Calculated properties

Formula	Symmetry	Case	Functional	Remark	Result	expt.
Er2 Sb1 Se1	R-3m	-	HISS	-	magnetic moment per atom 1.53 μ_B/atom	-
Ga2 Ni1 Pt2 Ti1	Amm2	-	HSE06 hybrid DFT	-	density of states N(E) averaged over approximately EF ± 0.4 eV 0.486 states/eV per atom	-
Al2 Co2 Fe1 Hf1 Ir2	P-4m2	-	HSEsol	-	magnetic moment per atom 0.75 μ_B/atom	-
B1 C1 Co2 Dy1	I4mm	-	HSE06 hybrid DFT	-	calculated band gap Eg 0.00 eV	-
Br2 Cr1 F1 In1	P4/mmm	-	HSE06 hybrid DFT	-	largest on-site spin moment 3.696 μ_B	-
Au1 Cu1 Sn2 U2	P-6m2	1/1 SL	r2SCAN meta-GGA	-	formation energy -0.24 eV/atom	-
In2 Rh1	Fm-3m	-	MACE-MPA-0 (machine-learned potential)	-	cell volume per atom 21.7 A^3/atom	-
LaRuIrAsSi	P4mm	1 + 1 superlattice	vdW-DF3-opt1	-	calculated band gap Eg 0.00 eV	-
diindium sulfide	R-3m	-	PET-MAD-S 1.6 (machine-learned potential)	-	formation energy -0.39 eV/atom	-
Au1 Rh1 Sr4	Pmmn	2/2 SL	r2SCAN meta-GGA	-	crystallographic density Dx 5.227 g cm⁻³; mean nearest-neighbour distance 3.141 angstrom; unit-cell edge length a 5.283 angstrom; b-axis length 7.445 angstrom; lattice constant c 10.51 angstrom; average nearest-neighbor distance around Rh (CN = 8) 3.167 angstrom	-
Ge4 Ta2 Ti1 V4 Zr1	Pmm2	1/1 SL	r²SCAN-L	-	density of states N(E) averaged over approximately EF ± 0.4 eV 0.506 states/eV per atom	-
K2 Nb1 O6 Ta1	R3m	2/2 SL	HSE06 hybrid DFT	-	calculated band gap Eg 3.71 eV	KTa0.5Nb0.5O3 (alloy): band gap = 3.6 eV
NaCl-type mercury(II) selenide	-	-	DFT (PBEsol)	-	density of states N(E) averaged over approximately EF ± 0.4 eV 0.456 states/eV per atom	-
Ag4 Ba2 Ge1 Si1 Zn2	Pmm2	1/1 SL	r2SCAN meta-GGA	-	formation energy -0.22 eV/atom	-
Ag2 Al1 O4 Sc1	P2/m	1/1 SL	DFT-LDA	-	calculated band gap Eg 1.67 eV	-
B2 PdAl	-	-	DFT (PBEsol)	-	cell volume per atom 14.1 A^3/atom	-
Ir2 S1 Se1 Sn2	Pc	2/2 SL	PET-OMat-S (machine-learned potential)	-	formation energy -0.40 eV/atom	-
Ni3 Sn1	Pmmn	-	PBEsol+DMFT	-	maximum PM-phase persistent d-shell moment 0.118 μ_B; maximum short-time (τ = 0) d-shell moment 0.985 μ_B; quasiparticle mass enhancement 1/Z 1.538	-
potassium metaaluminate	P6_3/mmc	-	HSE06 hybrid DFT	-	calculated band gap Eg 6.33 eV	-
As2 C1 Cs1 K1	C2/m	2/2 SL	HSE06 hybrid DFT	-	crystallographic density Dx 2.961 g cm⁻³; mean nearest-neighbour distance 2.334 angstrom; unit-cell edge length a 7.491 angstrom; b-axis length 7.325 angstrom; lattice constant c 14.06 angstrom; lattice angle β of the conventional cell 103.9 deg	-
KErO2	R-3m	-	PBEsol+SOC	-	magnetic moment per atom 0.71 μ_B/atom	-
MnFeCo	Cmmm	1 + 1 superlattice	DFT (PBEsol)	doubtful	density of states N(E) averaged over approximately EF ± 0.4 eV 1.301 states/eV per atom	-
VZnAlGa	Pmm2	2 + 2 superlattice	vdW-DF	doubtful: it includes the strain energy of another functional's geometry	formation energy -0.06 eV/atom	-
Nb1 Pd2 Ta1	Pccm	2/2 SL	r2SCAN meta-GGA	-	formation energy -0.34 eV/atom	-